[r2SCAN with semicore states] amorphous In-Ga-O with In:Ga = 1:2, O atom (bonded to 1 In and 2 Ga at 1.83 to 2.12 Å), pristine structure from quench run 6 (remark: such values missed their lab check; a learned potential made the glass): electric quadrupole coupling constant C_Q of the O-17 nucleus = 4.76 MHz
[PBEsol on rescaled RPBE geometries] Co (P63/mmc), interstitial He, ferromagnetic, another low site, He next to 4 Co, 1.39 Å from the nearest ideal Co site (remark: not checked against measurements): relative site energy vs. the most stable RPBE site, He next to 3 Co, ZPE not included = 0.15 eV
[ωB97M-V/SMD//B3LYP-D4 with no outer waters] [Cu(C₆H₁₅NO₃)(H₂O)]²⁺ complex in water, trigonal bipyramidal, doublet, ligand bound by 3 alcohol OH and 1 amine N, protonated at coordinated alcohol O ×3; ligand, in any protonation state: triethanolamine (remark: a structure keeps a stray imaginary mode): HOMO energy = -10.463 eV, LUMO eigenvalue (state may have diffuse character) = -1.304 eV, ΔE_solv (continuum model) = -807.1 kJ/mol, dipole moment (origin at the center of mass) = 2.76 D
[r2SCAN meta-GGA] amorphous Ga-Zn-O with Ga:Zn = 1:1, Ga atom (bonded to 3 O; to 4 O without the defect; 1.54 Å from the defect) at an O vacancy with one H 3.9 Å away (charge -1; as H on metal; the missing O was bonded to 3 Ga; the metals nearest to the vacant site are Ga at 1.3 Å, Ga at 1.5 Å, Zn at 1.8 Å, Zn at 3.2 Å and Zn at 3.3 Å) (remark: not checked against measurements; a learned potential made the glass; metals trap two of the electrons; without the cell's charged background, about 0.2 eV higher per unit of positive charge; with the core hole its sign may differ): Ga 1s BE shift (initial state only) vs. mean Ga BE of the defect-free film = 0.07 eV, ΔE_B(Ga 1s, initial state) with respect to the same site in the defect-free cell = 0.33 eV
[rev-vdW-DF2] CH₃NCH on the (001) face of Al/Cu-terminated η2-CuAl in the b < c < a setting: Bader net charge Q_ads = -0.95 e, ΔΦ upon adsorption (1 adsorbate per 1.23 nm²) = -0.44 eV, ω_max of the adsorbate (harmonic) = 3012 cm⁻¹
[r2SCAN+rVV10] initially bare rutile SnO2(110), after adsorbing 7.0 HBr per nm², 1.29 nm² cell (remark: a rebuilt layer, which a real surface needn't reach; sensitive to the slab's thickness): mean Bader charge before modification of surface O bonded to 1 H of the added atoms = -1.22 e, final-state mean Bader charge of surface oxygen bonded to 1 added H = -1.29 e, starting mean length of the surviving O–Sn back bonds at surface O to which 1 added H will be bonded = 1.978 Å, average length of the unbroken O–Sn back bonds after surface modification, for surface O atoms with 1 added H attached = 2.019 Å
[r2SCAN on HSE06 geometries] monoclinic HfO2 (P21/c), Ca on Hf's site next to Ti on Hf's site, charge -1, spin 1/2, about C1 symmetry, nucleus: Hf with 7 O at 2.02 to 2.28 Å, 2.15 Å from the atom with the most spin (remark: this charge is never the stable one; the isotropic part lacks core polarization): Hf-177 isotropic HFCC = -11.1 MHz, ¹⁷⁷Hf anisotropic hyperfine parameter b (A∥ = a + 2b) = 0.92 MHz
[HSE06 hybrid DFT] an interstitial O2 molecule in amorphous Ga-Zn oxide (Ga:Zn = 5:1), at a site beside a void where it rests at charge 0 as a triplet O2 molecule, with O bonded to no metal, and O bonded to no metal (remark: a learned potential made the glass; not checked against measurements, and a related check on crystals missed; one site in one model): effective two-electron correlation energy (U_eff) = 0.00 eV
[RPBE//rev-vdW-DF2] iodine loss from adsorbed SiBrI (SiBrI* → SiBr* + I*) on the Mo/Si-terminated (110) slab of tetragonal MoSi₂ (remark: not checked against measurements): ΔE_r (each adsorbed species calculated separately) = -0.15 eV
[LAK on r2SCAN geometries] amorphous In-Zn-O with In:Zn = 1:1, 36 Zn atoms, pristine structure from quench run 6 (remark: such values missed their lab check; a learned potential made the glass): overall mean magnitude of the ⁶⁷Zn NMR quadrupolar coupling C_Q = 22.8 MHz, average absolute nuclear quadrupole coupling constant (C_Q) of ⁶⁷Zn for the 30 sites with 4-fold oxygen coordination = 23.7 MHz, average absolute nuclear quadrupole coupling constant (C_Q) of ⁶⁷Zn for the 5 sites with 5-fold oxygen coordination = 20.0 MHz
[B3LYP-D4/C-PCM] the third transition state in the aqueous cleavage of the Ge-O bond of Ge(OH)3-OSiH3 (a cluster model of SiGe's oxide) by HF, 4 further explicit waters, etchant at 1 mol/L, associative path; at this point: Ge-O breaks: internuclear distance of the scissile Ge–O bond to the leaving group = 2.612 Å, magnitude of the imaginary vibrational frequency = 43 cm⁻¹
[r2SCAN on HSE06 geometries] wurtzite aluminium nitride (P6₃mc), magnesium replacing aluminum neighboring the hydrogen interstitial, charge +1, spin 1/2, about Cs symmetry, nucleus: N with 4 Al at 1.88 to 1.90 Å, 2.93 Å from the atom with the most spin (remark: in a test radical the isotropic part was over 25% off the all-electron value): isotropic hyperfine parameter A_iso of ¹⁴N = 3.54 MHz, nitrogen-14 anisotropic hyperfine parameter (A∥ − a)/2 = 3.51 MHz
[HSE06 hybrid DFT] interstitial hydrogen in amorphous aluminum tin zinc oxide (Al:Sn:Zn = 1:2:4), site average (remark: a learned potential made the glass; not checked against measurements; leaves out levels buried in the valence band, so may be too shallow; some of its traps are shallow in r2SCAN, and may ionise in a larger cell): filled Kohn–Sham defect state relative to the conduction-band bottom, charge -1, hydroxyl neighbouring two trapped electrons = -1.33 eV
[r2SCAN meta-GGA] hexagonal lanthanum sesquioxide (P3̄m1), interstitial oxygen, N↑ − N↓ equivalent to 0 μB at q = 0 and 1 μB at q = -1, higher-lying local minimum at q = -1 (remark: one charge is never the lowest (negative U); depends on the cell's size; the host also self-traps holes; such values missed their lab check): PL band width W(0 K) for hole capture by the -1 state = 0.46 eV
[rev-vdW-DF2] the reaction Hf(HI)NI2* → HfNI2* + HI* on Hf/N-terminated HfN(100) (remark: freeing the products takes more than this barrier; a reactant or product has no intact minimum): Hf-I separation at the saddle point for the dissociating bond = 3.70 Å, magnitude of the imaginary vibrational wavenumber at the saddle point, slab kept rigid = 39 cm⁻¹, net charge on the adsorbate at the saddle point (Bader partitioning) = -1.01 e, zero-point energy correction to the forward activation energy = 0.00 eV
[HSE06 hybrid DFT] single Si vacancy in the near-interface region of Si₂N₂O on (001)-oriented Si, 7.8 Å into the Si from interface 1, Si coordination 4 (remark: one site in one model; one charge is only metastable; a nearby site is lower; a lower state of another sort isn't counted; this method missed its lab check): defect level for the vertical transition from charge +2 to +1, measured from the silicon valence band edge = 0.10 eV, Franck-Condon shift in the final state of the +2 → +1 charge transition = 0.19 eV, defect level for the vertical transition from charge +1 to +2, measured from the silicon valence band edge = -0.29 eV, Franck-Condon shift in the final state of the +1 → +2 charge transition = 0.20 eV, ΔQ (+2/+1) = 2.1 amu^½ Å